Simulation summary

Q: What does DFT (PBEsol) give for Y4BiAsO4 in C2/m (-1.5% uniaxial strain along [010])?
A: The electronic density of states near the Fermi level (within about 0.2 eV) is 0.128 states/eV per atom, the strain energy E$_{s}$ is 1.541 meV/atom and the uniaxial stress (tension positive) is -1.482 GPa.

Q: What does r2SCAN+rVV10 give for C15 SrPd$_{2}$?
A: The electronic density of states near the Fermi level (within about 0.2 eV) is 0.380 states/eV per atom.

Q: What does rVV10 give for SnCd$_{3}$Se$_{2}$Te$_{2}$ in #6?
A: The electronic density of states near the Fermi level (within about 0.2 eV) is 0.271 states/eV per atom.

Q: What does vdW-DF-C09 give for MnB$_{2}$VO$_{6}$ in #148?
A: The electronic density of states near the Fermi level (within about 0.2 eV) is 0.434 states/eV per atom, the spin polarisation near the Fermi level is 100 % and the largest on-site spin moment is 4.065 μ_B.

Task: estimate the RPBE result for SiSn in #51 (remark: doubtful).
Answer: electronic density of states near the Fermi level (within about 0.2 eV) 0.059 states/eV per atom

Task: estimate the DFT (PBEsol) result for TiIrCo2Si4 in Pm (at 4 GPa).
Answer: electronic density of states near the Fermi level (within about 0.2 eV) 0.692 states/eV per atom

Task: estimate the SCAN result for B2 MnPd in Pm-3m (remark: not the ground state).
Answer: electronic density of states near the Fermi level (within about 0.2 eV) 0.504 states/eV per atom, spin polarisation near the Fermi level -46.50 % and largest on-site spin moment 4.142 μ_B
As measured, MnPd (CuAuI type, P4/mmm) has an ordered moment of 4.4 μB (for Mn, 298 K, neutron diffraction).

Q: What does DFT (PBE) give for MoNbS$_{2}$Se$_{2}$ in #187?
A: The electronic density of states near the Fermi level (within about 0.2 eV) is 0.456 states/eV per atom.